Computed values

| Formula | Space group | Theory | Result |
|---|---|---|---|
| Na4OCl2 | I4/mmm | DFT-PBEsol | Hill-averaged shear modulus GH 16.96 GPa; E_VRH 42.71 GPa; C11 61.62 GPa; C12 9.54 GPa; C13 15.87 GPa |
| Cs2Li4Br3Cl3 | I222 | PET-OMAD-S (machine-learned potential) | Hill-averaged shear modulus GH 8.75 GPa; E_VRH 22.96 GPa; largest normal-mode wavenumber at the simulation cell's Brillouin-zone center 381.8 cm-1; mixing enthalpy with respect to P-4m2 CsLi2Br3 and P-4m2 CsLi2Cl3 3.696 meV/atom; ν (Hill average) 0.312; isotropic aggregate VP 3.108 km/s |
| AlIn2NP2 | I-4m2 | DFT-PBEsol | Hill-averaged shear modulus GH 40.10 GPa; E_VRH 104.8 GPa; C11 157.1 GPa; C12 43.37 GPa; C13 72.37 GPa; C33 121.2 GPa |
| Lu3AcO6 | Cm | DFT-PBEsol | Hill-averaged shear modulus GH 49.49 GPa; E_VRH 133.2 GPa; largest normal-mode wavenumber at the simulation cell's Brillouin-zone center 602.5 cm-1; mixing enthalpy with respect to P-3m1 Ac2O3 and P-3m1 Lu2O3 38.27 meV/atom; ν (Hill average) 0.345; isotropic aggregate VP 4.554 km/s |
| ThAg2Na2S4 | C2/m | PET-OMat-S (machine-learned potential) | Hill-averaged shear modulus GH 14.09 GPa; E_VRH 36.51 GPa; ν (Hill average) 0.296; isotropic aggregate VP 3.161 km/s; vt (polycrystal) 1.702 km/s; Debye temperature (elastic) 197.2 K |
| ScY2CdN | P4/mmm | PET-OMAD-S (machine-learned potential) | Hill-averaged shear modulus GH 63.56 GPa; E_VRH 154.8 GPa; C11 167.0 GPa; C12 41.64 GPa; C13 56.17 GPa; C33 184.5 GPa |
| Nb3ZrC2N2 | P4/mmm | PET-OMat-S (machine-learned potential) | Hill-averaged shear modulus GH 155.4 GPa; E_VRH 391.2 GPa; C11 545.3 GPa; C12 127.0 GPa; C13 123.5 GPa; C33 598.9 GPa |
| VMgO2 | C2/m | MACE-MPA-0+D3(BJ) (machine-learned potential) | Hill-averaged shear modulus GH 84.38 GPa; E_VRH 219.5 GPa; ν (Hill average) 0.301; isotropic aggregate VP 8.260 km/s; vt (polycrystal) 4.411 km/s; Debye temperature (elastic) 675.0 K |
| AuPd4 | Immm | EAM (force field) | Hill-averaged shear modulus GH 41.96 GPa; E_VRH 117.0 GPa; ν (Hill average) 0.394; isotropic aggregate VP 4.192 km/s; vt (polycrystal) 1.754 km/s; Debye temperature (elastic) 238.7 K |
| InSbSTe2 | C2/m | PET-MAD-S 1.6+D3(BJ) (machine-learned potential) | Hill-averaged shear modulus GH 15.33 GPa; E_VRH 39.38 GPa; largest normal-mode wavenumber at the simulation cell's Brillouin-zone center 240.2 cm-1; ν (Hill average) 0.284 |
| CaS2O6 | R3 | rVV10 | Hill-averaged shear modulus GH 5.81 GPa; E_VRH 15.14 GPa; C11 38.11 GPa; C12 18.29 GPa; C13 -1.39 GPa |
| NiTa3 | Pm-3n | EAM (force field) | Hill-averaged shear modulus GH 39.03 GPa; E_VRH 107.0 GPa; C11 274.8 GPa; C12 70.50 GPa; C44 17.77 GPa; largest normal-mode wavenumber at the simulation cell's Brillouin-zone center 241.7 cm-1 |